DFT results

According to hybrid DFT (HSE06), Bi at the Ga position in alpha-Ga2O3 [R-3c, #167] has a minimum Bi–O interatomic distance in charge state +2 of 2.02 Å, a Bi dopant offset from the lattice site at q = +2 of 0.02 Å, a minimum Bi–O interatomic distance in charge state 0 of 2.18 Å and a Bi dopant offset from the lattice site at q = 0 of 0.27 Å.
According to DD-RSH-CAM, Bi at the Hf position in ZrHfO4 [P-1, #2] (alloy with ordered site occupancies) has a minimum Bi–O interatomic distance in charge state +1 of 2.05 Å, a Bi dopant offset from the lattice site at q = +1 of 0.04 Å, a minimum Bi–O interatomic distance in charge state -1 of 2.16 Å and a Bi dopant offset from the lattice site at q = -1 of 0.09 Å.
At the DFT (r2SCAN) level, Bi on Mg's site in MgO [Fm-3m] (remark: this charge state isn't settled) shows a minimum Bi–O interatomic distance in charge state -1 of 2.39 Å and a Bi dopant offset from the lattice site at q = -1 of 0.01 Å.
At the DFT (r2SCAN) level, Bi on La's site in hexagonal La2O3 [P-3m1] shows a minimum Bi–O interatomic distance in charge state -4 of 2.41 Å and a Bi dopant offset from the lattice site at q = -4 of 0.77 Å.
At the hybrid DFT (HSE06) level, Bi at the Zn position in GaInZnO4 [R3m, #160] shows a minimum Bi–O interatomic distance in charge state +3 of 2.00 Å, a Bi dopant offset from the lattice site at q = +3 of 0.08 Å, a minimum Bi–O interatomic distance in charge state +2 of 2.10 Å, a Bi dopant offset from the lattice site at q = +2 of 0.01 Å, a minimum Bi–O interatomic distance in charge state +1 of 2.19 Å and a Bi dopant offset from the lattice site at q = +1 of 0.03 Å.
According to DFT (r2SCAN), Bi on Zr's site in monoclinic ZrO2 [P21/c] has a minimum Bi–O interatomic distance in charge state +1 of 2.08 Å and a Bi dopant offset from the lattice site at q = +1 of 0.04 Å.
At the hybrid DFT (HSE06) level, Bi at the Zr position in ZrSiO4 [I41/amd, #141] shows a minimum Bi–O interatomic distance in charge state +1 of 2.13 Å, a Bi dopant offset from the lattice site at q = +1 of 0.00 Å, a minimum Bi–O interatomic distance in charge state -1 of 2.28 Å and a Bi dopant offset from the lattice site at q = -1 of 0.00 Å.
At the hybrid DFT (HSE06) level, Bi at the Hf position in monoclinic HfO2 [P21/c, #14] shows a minimum Bi–O interatomic distance in charge state +1 of 2.05 Å, a Bi dopant offset from the lattice site at q = +1 of 0.04 Å, a minimum Bi–O interatomic distance in charge state -1 of 2.15 Å and a Bi dopant offset from the lattice site at q = -1 of 0.08 Å.